1. monoclinic HfO2(001) between Ti3AlC(001) electrodes, added F atom (bonded to 1 Al at 1.90 Å and 4 Ti at 2.13 to 2.17 Å; 4.1 Å into the electrode from the electrode's outer plane) at interstitial F (4.1 Å into the electrode from the electrode's outer plane) in a stack: r2SCAN (remark: one small model of the interface; the stack's own moments are left out) ground-state net Bader charge on the fluorine atom -0.99 e
2. pristine α-Al$_{2}$O$_{3}$(0001), F atom (bonded to Si, and to Al of the surface) of intact adsorbed SiF2, areal coverage of 0.73 per square nanometer: r²SCAN on r²SCAN+rVV10 geometries (remark: partly dissociated, with a bond stretched by over 18%; at best metastable, as a reacted form is lower) net Bader charge of the fluorine atom in the ground state -0.88 e, final-state Bader charge of F, including the core-hole charge -0.07 e, number of electrons gained by the adsorbate on core-hole formation from Bader analysis, which overestimates the charge transfer 0.19